PBE+D3(BJ) predicts that CdZnO2 (Pmmm) (remark: doubtful) has a density of states within about 0.4 eV of the Fermi level of 0.029 states/eV per atom. GGA-PBEsol gives orthorhombic W3O8 (No. 65) a density of states within about 0.4 eV of the Fermi level of 0.325 states/eV per atom. GGA-PBE gives cubic AlCo4SiO8 (No. 216) a density of states within about 0.4 eV of the Fermi level of 0.587 states/eV per atom, a spin polarisation near the Fermi level of -88.35 %, a highest zone-centre vibration of the computed cell of 756.1 cm⁻¹, a largest spin moment on one atom of 2.614 μB and an energy of mixing from Co2AlO4 and Co2SiO4 in the Fd-3m structure of -1.874 meV/atom. GGA-PBEsol gives a neutral Mo vacancy (site 1 of 2) in MoP (P63/mmc) (32-atom cell) a density of states within about 0.4 eV of the Fermi level of 0.425 states/eV per atom. r²SCAN gives tetragonal SnCSi6 (No. 111) a density of states within about 0.4 eV of the Fermi level of 0.134 states/eV per atom. r2SCAN+SOC gives the Nb_V^0 defect in orthorhombic V2Nb2CN3 (No. 44) (supercell of 32 atoms) (remark: doubtful) a density of states within about 0.4 eV of the Fermi level of 0.408 states/eV per atom. r²SCAN predicts that CrSi2-type tantalum digermanide has a density of states within about 0.4 eV of the Fermi level of 0.299 states/eV per atom. GGA-PBEsol predicts that face-centered cubic metallic silver (remark: doubtful: the k-mesh, or the interpolation on it, may be too coarse) has a density of states within about 0.4 eV of the Fermi level of 0.310 states/eV per atom.